Calculated properties

Q: What does DFT-PBEsol give for ordered In0.75Ga0.25P0.25As0.75 (Cm, #8)?
A: The lattice constant a is 13.91 angstrom, the b lattice parameter is 4.190 angstrom, the lattice constant c is 7.263 angstrom, the volumetric mass density is 5.334 g/cc, the average nearest-neighbour interatomic distance is 2.509 angstrom and the interaxial angle β in the conventional cell is 99.84 °.

Task: estimate the LDA (VWN) result for Ag5 Cu3 (P2/m, #10).
Answer: DOS near E_F (about ±0.2 eV) 0.310 states/eV per atom

Task: estimate the DFT-r2SCAN result for Ba2 Lu2 O5 (P4/mmm, #123).
Answer: m_e* 0.68 mₑ

Q: What does DFT-HSE06 give for ordered Hf0.5Zr0.5B2 (P6/mmm, #191) ((10-10) biaxial strain, ε = -3%)?
A: The DOS near E_F (about ±0.2 eV) is 0.088 states/eV per atom, the strain-induced change in total energy is 38.98 meV atom⁻¹ and the mean biaxial stress (tension positive) is -21.81 GPa.

Task: estimate the DFT-HSE06 result for ordered Hf0.5Zr0.5GeO4 (P-42m, #111).
Answer: calculated minimum direct band gap 2.894 eV and median optical transition energy 10.44 eV

Q: What does PET-OMAD-S (machine-learned potential) give for CaIn2PbCl6 (R3)?
A: The bulk elastic modulus is 20 GPa.

Q: What does DFT-PBEsol give for Ge1 Ni1 Ti1 (P-6m2, #187)?
A: The bulk elastic modulus is 170 GPa.

Q: What does DFT-PBEsol give for Bi1 Ga2 Mg5 (I4/mmm, #139) ((001) biaxial strain, ε = +0.8%)?
A: The DOS near E_F (about ±0.2 eV) is 0.413 states/eV per atom, the strain-induced change in total energy is 0.661 meV atom⁻¹ and the mean biaxial stress (tension positive) is 0.583 GPa.

Q: What does HSE06+D3(BJ) give for C46H44N6O2 (P-1, #2) (remark: doubtful: it includes the strain energy of another functional's geometry)?
A: The E_f is -0.04 eV/atom.

Task: estimate the SCAN result for NaClF (I4/mmm).
Answer: m_e* 1.08 mₑ

Q: What does r2SCAN-L give for Bi1 Li3 O4 (I-42m, #121)?
A: The m_e* is 0.52 mₑ.

Q: What does PET-OMat-S (machine-learned potential) give for Nb3InO9 (P6mm)?
A: The lowest q = 0 optical phonon frequency ν_opt (minus sign if imaginary) is -189.3 cm⁻¹.

Q: What does PBEsol+DMFT give for Fe4 Mn1 Pt3 (Pm, #6) ((001) biaxial strain, ε = +1%)?
A: The maximum long-time d-shell magnetic moment in the paramagnetic phase is 2.705 Bohr magnetons and the largest instantaneous d-electron local moment is 3.169 Bohr magnetons.

Task: estimate the MACE-MPA-0 (machine-learned potential) result for Ba2ZrPbO6 (P4/mmm) (remark: without LO-TO splitting).
Answer: top zone-centre optical mode 634 cm⁻¹

Q: What does BEEF-vdW give for ordered CdS0.2Se0.2Te0.6 (Cm, #8) (remark: doubtful: it includes the strain energy of another functional's geometry)?
A: The E_f is -0.50 eV/atom.

Task: estimate the DFT-r2SCAN result for Ag3 Ba2 O6 Y1 (P4/mmm, #123) (16 GPa).
Answer: lattice constant a 3.952 angstrom, lattice constant c 11.46 angstrom, volumetric mass density 7.265 g/cc, average nearest-neighbour interatomic distance 2.145 angstrom, distance from silver to the closest atom in its first coordination shell 1.947 angstrom and distance from silver to the furthest atom in its first coordination sphere 1.978 angstrom

Q: What does DFT-HSE06 give for Sn3 U1 (P4/mmm, #123) ((110) biaxial strain, ε = +1.5%) (remark: doubtful: the result may have an error that comes from the set-up or the analysis)?
A: The highest spin moment of any atom is 2.530 Bohr magnetons.

Q: What does TM give for Co3 Fe8 Mn1 Pd4 (P4mm, #99)?
A: The magnetic moment is 1.82 μB/atom.

Q: What does DFT-PBEsol give for Cr1 N4 Ti1 V2 (Cmmm, #65) (remark: doubtful)?
A: The volume is 8.7 Å^3/atom.

Task: estimate the rVV10 result for S3 Se1 Ti1 V1 (Pm, #6).
Answer: E_f -1.11 eV/atom

Q: What does DFT-r2SCAN give for Hf3Sc3Rh4In6 (Amm2)?
A: The E_f is -0.71 eV/atom.

Q: What does HSE12 give for C7H8Te (P2_1, #4)?
A: The calculated minimum direct band gap is 3.939 eV.

Task: estimate the PET-OMat-S (machine-learned potential) result for Bi2 Ge1 La1 (P4/mmm, #123).
Answer: E_f -0.45 eV/atom

Q: What does rVV10 give for C8H9NOSe (P-1, #2) (1.5 GPa) (remark: doubtful)?
A: The m_e* is 3.57 mₑ.

Q: What does DFT-PBEsol give for BaSr4Sc (Amm2)?
A: The volume is 45.5 Å^3/atom.

Q: What does DFT-r2SCAN give for Ta5Mn4Ni (P4/mmm) (at 16 GPa)?
A: The calculated band gap is 0.00 eV.

Q: What does vdW-DF-cx give for Pt1 Se8 Ti1 Zr2 (P2/m, #10) (2 GPa) (remark: doubtful: the average over energy may be far from the value at the Fermi level itself, and can even change the other way)?
A: The DOS near E_F (about ±0.4 eV) is 0.249 states/eV per atom.

Task: estimate the DD-r2SCANH result for Ag1 Na1 S4 Sn1 Zn1 (I-4, #82) (+3% biaxial strain parallel to (100), zero out-of-plane strain).
Answer: calculated band gap 2.28 eV

Q: What does SG4 give for Ag3InAl2Se6 (I-42d) (remark: doubtful: it includes the strain energy of another functional's geometry)?
A: The E_f is -0.45 eV/atom.

Q: What does DFT (LDA) give for C1 Ti1 (P6_3/mmc, #194) (2 GPa)?
A: The calculated band gap is 0.00 eV.

Task: estimate the MACE-MPA-0 (machine-learned potential) result for PbSbAsO6 (P312).
Answer: Voigt–Reuss–Hill shear modulus 47.21 GPa, modulus of elasticity (Hill average) 122.2 GPa, single-crystal elastic constant C11 224.5 GPa, single-crystal elastic constant C12 99.40 GPa, single-crystal elastic constant C13 48.88 GPa and single-crystal elastic constant C33 117.2 GPa

Q: What does PBEsol+SOC give for HfTiNbSn (P4mm) (-0.8% biaxial strain in the (001) plane)?
A: The DOS near E_F (about ±0.2 eV) is 0.712 states/eV per atom, the mean Fermi speed is 3.770 10⁵ m/s, the strain-induced change in total energy is 1.629 meV atom⁻¹ and the mean biaxial stress (tension positive) is -1.629 GPa.